Calculated properties

Formula & System & Theory & Remark & Result \\
\hline
SiO$_{2}$(101) (α-cristobalite, 4.9 single silanols/nm²) & reaction O-H* + SiHMe3 → O-SiMe3* + H2 (first ligand exchange), 1.63 nm² cell & transition-state theory on HSE06-D3(BJ)//r2SCAN+rVV10 with a CCSD(T) cluster correction & r2SCAN+rVV10 missed its lab check on barriers & common logarithm of the rate coefficient in s⁻¹ for reaction from the adsorbed state at T = 300 °C -3.3; common logarithm of the rate coefficient in s⁻¹ for reaction from the adsorbed state at T = 400 °C -1.1 \\
β-Si$_{3}$N$_{4}$(0001) with surface group densities of 6.0 nm⁻² for NH$_{2}$ and 6.0 nm⁻² for NH & etch step (*N)2(*NH)GeF + HF(g) + H2O(g) → (*N)2GeF2···*NH2 + H2O(g) (HF adding across the Ge-N back bond (to *NH), with H2O as the proton's relay; Ge in place of the reacting Si atom), 1.50 nm² cell & transition-state theory on HSE06-D3(BJ)//r2SCAN+rVV10 with a ωB97M-V cluster correction & r2SCAN+rVV10 missed its lab check on barriers; a proton is already shared or passed in the adsorbed state & common logarithm of the rate coefficient in s⁻¹ for crossing the barrier from the adsorbed state at 25 °C -7.2; common logarithm of the rate coefficient in s⁻¹ for crossing the barrier from the adsorbed state at 250 °C 1.0; common logarithm of the rate coefficient in s⁻¹ for crossing the barrier from the adsorbed state at 600 °C 5.3 \\